Calculated properties

In4AsP3 [Pm-3m], +1% uniaxial deformation along [110] by PET-OMat-S (machine-learned potential) (remark: without LO-TO splitting) -> highest zone-center phonon frequency 220 cm⁻¹
YTi2TaO8 [I-4m2] by MACE-MPA-0 (machine-learned potential) (remark: without LO-TO splitting) -> highest zone-center phonon frequency 876 cm⁻¹
InGa3PSb3 [Cm] by MACE-MPA-0 (machine-learned potential) (remark: without LO-TO splitting) -> highest zone-center phonon frequency 224 cm⁻¹
Pt2AuHg3 [P4/mmm], at 3 GPa by HSE06 (remark: without LO-TO splitting) -> highest zone-center phonon frequency 147 cm⁻¹
NbAuLi [Cmme], at 6 GPa by PBEsol (remark: without LO-TO splitting) -> highest zone-center phonon frequency 463 cm⁻¹
In2PAs [P3m1] by PBEsol (remark: without LO-TO splitting) -> highest zone-center phonon frequency 320 cm⁻¹
Si2CN4 [Aea2] by PBEsol (remark: without LO-TO splitting) -> highest zone-center phonon frequency 2307 cm⁻¹
NaScIn2Cl6 [R3] by r²SCAN (remark: without LO-TO splitting) -> highest zone-center phonon frequency 292 cm⁻¹